Simulation summary

We ran HSE06 on the (F_N–In_Ga) defect complex in GaN (charge +1, spin 1/2, about Cs symmetry, nucleus: Ga with 4 N at 1.93 to 1.99 Å, 5.23 Å from the atom with the most spin) (remark: this charge is never the stable one; the isotropic part lacks core polarization) and found that its ⁶⁹Ga isotropic hyperfine coupling is 24.0 MHz and its dipolar hyperfine coupling T(⁶⁹Ga) (A∥ = A_iso + 2T) is 1.54 MHz.